Computed values

* gas-phase dissociative electron attachment e⁻ + AsH(NMe2) → AsH⁻ + NMe2: r2SCAN-D4//ωB97X-D3(BJ) (remark: not checked against measurements) E<sub>th</sub> (thermochemical, 0 K) 1.17 eV
* niobium–bismuth neutral-atom pair in isolation, lowest-energy electronic solution found, classical scattering integral over the repulsive part of the pair potential, energy as E<sub>CM</sub>: scalar-relativistic r2SCAN (remark: not checked against measurements) σ<sub>m</sub> at 100 eV 5.91 Å², σ<sub>m</sub> at 300 eV 3.73 Å², σ<sub>m</sub> at 1000 eV 2.11 Å², σ<sub>m</sub> at 3000 eV 1.17 Å²
* non-crystalline HfO<sub>2</sub> with 6.7 surface OH groups per square nanometer, reaction MoCl5 → MoCl4* + Cl* at a full inhibitor layer of (dimethylamino)trimethylsilane (bound by SiMe3(NMe2) + H* → SiC3H9* + C2H7N; 2.5 per nm²), less one molecule per cell,, in-plane cell area 1.19 nm²: rev-vdW-DF2//r2SCAN+rVV10 (remark: not checked against measurements; one patch of a glass that a learned potential made) ΔE<sub>TS</sub> (vs. separated reactants) -0.19 eV, transition-state energy relative to the adsorbed state 1.63 eV, TS energy on the inhibited surface relative to that on the uninhibited surface, each at its best site 1.97 eV, adsorbed-product state energy with respect to the isolated reactants -0.81 eV
* ordered Hf<sub>0.5</sub>Zr<sub>0.5</sub>O<sub>2</sub> in Pc, (F<sub>O</sub> + C<sub>O</sub>) complex, orthorhombic (polar), alternately stacked (001) planes of Hf and Zr, defect charge -1, first site: O–Hf 2.12–2.24 Å (×2) and O–Zr 2.15–2.26 Å (×2), second site: O–Zr 2.03–2.16 Å (×2) and O–Hf 2.13 Å (×1): r²SCAN (remark: such values missed their lab check) initial-state O 1s core-level binding-energy shift relative to the perfect crystal (single atom 3.3 Å from the defect center, lower value of the 2 inequivalent sites at that distance) -0.27 eV, O 1s BE shift vs. defect-free bulk in the initial-state approximation (single atom 3.3 Å from the defect centre, higher-valued of 2 environments at this distance) -0.16 eV, initial-state O 1s core-level binding energy shift relative to the pristine crystal for an atom 3.5 Å from the defect center -0.08 eV, initial-state O 1s core-level binding energy shift relative to the pristine crystal for an atom 3.8 Å from the defect center -0.07 eV, initial-state O 1s core-level binding energy shift relative to the pristine crystal for an atom 4.1 Å from the defect center -0.27 eV, initial-state O 1s core-level binding energy shift relative to the pristine crystal for an atom 4.7 Å from the defect center -0.34 eV